- amorphous InGaZnO4 (cooled at 3 K/ps), Ga atom (bonded to 4 O; 3.52 Å from the defect) at an O vacancy (charge +2; the missing O was bonded to 1 In, 1 Ga and 2 Zn; nearest metals Zn at 2.2 Å, In at 2.5 Å, Ga at 2.7 Å, Zn at 3.0 Å and In at 3.5 Å): LAK on r²SCAN geometries (remark: such values missed their lab check; a learned potential made the glass; includes a lasting rearrangement of the glass) ⁷¹Ga quadrupolar coupling constant C_Q 21.3 MHz
- amorphous oxide of Ga and Zn in the atomic ratio 1:1, Ga atom (bonded to 4 O at 1.85 to 1.94 Å), non-defective cell, melt-quench realization 1: LAK on r²SCAN geometries (remark: such values missed their lab check; a learned potential made the glass) ⁷¹Ga quadrupolar coupling constant C_Q 20.2 MHz
- amorphous In-Ga-Zn oxide (In:Ga:Zn = 5:1:6), Ga atom (neighbours O at 1.84, 1.88 and 1.89 Å; H at 1.64 Å; nearest metal Zn at 3.08 Å; 1.64 Å from the defect) at an O vacancy holding one H (charge +1; as H on metal; the missing O was bonded to 1 In, 1 Ga and 1 Zn; nearest metals Ga at 1.8 Å, Zn at 2.0 Å, In at 2.5 Å, Zn at 3.3 Å and In at 3.8 Å): r2SCAN (remark: such values missed their lab check; a learned potential made the glass; the sign means little, as η is near 1) ⁷¹Ga quadrupolar coupling constant C_Q -16.5 MHz, EFG asymmetry parameter η 0.99
- glassy Ga2O3, Ga atom (bonded to 4 O; 3.40 Å from the defect) at an O vacancy holding one H (charge +1; as H on metal; the missing O was bonded to 3 Ga; nearest metals Ga at 1.9 Å, Ga at 2.2 Å, Ga at 2.3 Å, Ga at 3.3 Å and Ga at 3.7 Å): HSE06 on r²SCAN geometries (remark: such values missed their lab check; a learned potential made the glass) ⁷¹Ga quadrupolar coupling constant C_Q 11.8 MHz
- amorphous multicomponent oxide with In, Ga and Zn cations in a mole ratio of 1:1:4, Ga atom (bonded to 4 O; 3.89 Å from the defect) at interstitial H (charge -1; as a hydroxyl; nearest metals Zn at 2.2 Å, Zn at 2.3 Å, In at 2.5 Å, Zn at 2.7 Å and Zn at 2.9 Å): LAK on r²SCAN geometries (remark: such values missed their lab check; a learned potential made the glass; metals trap two of the electrons, and in HSE06 such forms are almost never as stable as charge +1; includes a lasting rearrangement of the glass) ⁷¹Ga quadrupolar coupling constant C_Q 14.6 MHz
- amorphous oxide of In and Ga in the atomic ratio 1:1, Ga atom (bonded to 6 O; to 5 O without the defect; 2.96 Å from the defect) at interstitial H (charge +1; as a hydroxyl; nearest metals In at 2.6 Å, Ga at 2.8 Å, In at 2.8 Å, Ga at 3.0 Å and Ga at 3.0 Å): r2SCAN (remark: such values missed their lab check; a learned potential made the glass) ⁷¹Ga quadrupolar coupling constant C_Q -7.0 MHz, EFG asymmetry parameter η 0.77
- amorphous multicomponent oxide with In, Ga and Zn cations in a mole ratio of 1:3:6, Ga atom (neighbours O at 1.85, 1.86 and 1.91 Å; H at 1.54 Å; nearest metal Zn at 3.01 Å; 1.54 Å from the defect) at an O vacancy holding one H (charge -1; as H on metal; the missing O was bonded to 1 In, 1 Ga and 1 Zn; nearest metals Ga at 2.1 Å, Zn at 2.3 Å, Zn at 3.1 Å, In at 3.4 Å and Zn at 3.5 Å): LAK on r²SCAN geometries (remark: such values missed their lab check; a learned potential made the glass; it may ionize in a larger cell; metals trap two of the electrons, and in HSE06 such forms are almost never as stable as charge +1) ⁷¹Ga quadrupolar coupling constant C_Q -27.8 MHz, EFG asymmetry parameter η 0.60
- amorphous In-Ga-Zn oxide (In:Ga:Zn = 2:1:1), Ga atom (with a share of the trapped electrons; neighbours O at 1.83, 1.87 and 1.91 Å; nearest metal Ga at 2.64 Å; 1.58 Å from the defect) at an O vacancy (charge 0; the missing O was bonded to 1 In and 2 Ga; nearest metals Ga at 1.6 Å, Ga at 1.6 Å, In at 2.1 Å, Zn at 3.2 Å and In at 3.2 Å): HSE06 on r²SCAN geometries (remark: such values missed their lab check; a learned potential made the glass) ⁷¹Ga quadrupolar coupling constant C_Q -12.0 MHz, EFG asymmetry parameter η 0.43
- amorphous oxide of Ga and Zn in the atomic ratio 2:1, Ga atom (bonded to 5 O at 1.88 to 2.03 Å), non-defective cell, melt-quench realization 2: r2SCAN (remark: such values missed their lab check; a learned potential made the glass) ⁷¹Ga quadrupolar coupling constant C_Q -11.9 MHz, EFG asymmetry parameter η 0.45
- amorphous In-Ga-Zn oxide (In:Ga:Zn = 2:2:1), Ga atom (bonded to 4 O at 1.83 to 1.91 Å), defect-free, quenched sample 3: LAK on r²SCAN geometries (remark: such values missed their lab check; a learned potential made the glass) ⁷¹Ga quadrupolar coupling constant C_Q -14.7 MHz
- amorphous multicomponent oxide with In, Ga and Zn cations in a mole ratio of 1:4:1, Ga atom (bonded to 5 O; to 4 O without the defect; 3.82 Å from the defect) at an O vacancy holding one H (charge -1; as H on metal; the missing O was bonded to 1 In and 2 Ga; nearest metals Ga at 1.4 Å, In at 1.9 Å, Ga at 2.1 Å, In at 3.4 Å and Ga at 3.5 Å): r2SCAN (remark: such values missed their lab check; a learned potential made the glass; metals trap two of the electrons, and in HSE06 such forms are almost never as stable as charge +1; the sign means little, as η is near 1) ⁷¹Ga quadrupolar coupling constant C_Q -10.6 MHz, EFG asymmetry parameter η 0.98
- amorphous multicomponent oxide with In, Ga and Zn cations in a mole ratio of 3:1:2, Ga atom (bonded to 4 O at 1.85 to 1.91 Å), non-defective cell, melt-quench realization 3: HSE06 on r²SCAN geometries (remark: such values missed their lab check; a learned potential made the glass; the sign means little, as η is near 1) ⁷¹Ga quadrupolar coupling constant C_Q 12.9 MHz
- amorphous oxide of In and Ga in the atomic ratio 1:2, Ga atom (bonded to 5 O; 3.64 Å from the defect) at an O vacancy holding one H (charge -1; as H on metal; the missing O was bonded to 1 In and 3 Ga; nearest metals In at 2.0 Å, Ga at 2.1 Å, Ga at 2.2 Å, Ga at 2.4 Å and Ga at 3.2 Å): HSE06 on r²SCAN geometries (remark: such values missed their lab check; a learned potential made the glass; metals trap two of the electrons, and in HSE06 such forms are almost never as stable as charge +1) ⁷¹Ga quadrupolar coupling constant C_Q -18.9 MHz
- amorphous multicomponent oxide with In, Ga and Zn cations in a mole ratio of 1:1:2, Ga atom (bonded to 4 O; 3.57 Å from the defect) at an O vacancy holding one H (charge -1; as H on metal; the missing O was bonded to 2 Ga and 1 Zn; nearest metals In at 1.8 Å, Zn at 2.1 Å, Ga at 2.7 Å, In at 3.0 Å and Ga at 3.1 Å): HSE06 on r²SCAN geometries (remark: such values missed their lab check; a learned potential made the glass; it may ionize in a larger cell; metals trap two of the electrons, and in HSE06 such forms are almost never as stable as charge +1) ⁷¹Ga quadrupolar coupling constant C_Q 21.9 MHz
- amorphous In-Ga oxide (In:Ga = 3:1), Ga atom (bonded to 4 O at 1.83 to 1.91 Å) (the higher in coupling of 2 such), defect-free, quenched sample 3: HSE06 on r²SCAN geometries (remark: such values missed their lab check; a learned potential made the glass; the sign means little, as η is near 1) ⁷¹Ga quadrupolar coupling constant C_Q 11.2 MHz
- amorphous multicomponent oxide with In, Ga and Zn cations in a mole ratio of 1:3:2, Ga atom (with a share of the trapped electrons; neighbours O at 1.85, 1.85 and 1.86 Å; nearest metal In at 2.67 Å; 1.6 Å from the defect) at an O vacancy (charge 0; the missing O was bonded to 2 In, 1 Ga and 1 Zn; nearest metals In at 1.4 Å, Ga at 1.6 Å, In at 2.5 Å, Zn at 2.6 Å and Ga at 3.7 Å): r2SCAN (remark: such values missed their lab check; a learned potential made the glass) ⁷¹Ga quadrupolar coupling constant C_Q 8.9 MHz, EFG asymmetry parameter η 0.43